Computed values

formula, symmetry, functional, harmonic average of the effective mass of holes over crystal directions [m0]
K2GeBr4, C2/m, TPSS, 1.108